Compound	Case	Method	Post-reaction bond distance R(Si-O) of the newly formed bond [angstrom]	Post-reaction bond distance R(H-O) of the newly formed bond [angstrom]
α-cristobalite SiO2(101) with 4.9 single silanols per nm²	reaction O-SiMe(NMe2)2* + H2O → O-SiMe(NMe2)(OH)* + HNMe2 (co-reactant's ligand exchange; following O-H* + SiMe(NMe2)3 → O-SiMe(NMe2)2* + HNMe2; the grafted Si is bonded to one O of the surface), 1.63 nm² cell	r²SCAN+rVV10	1.69	0.97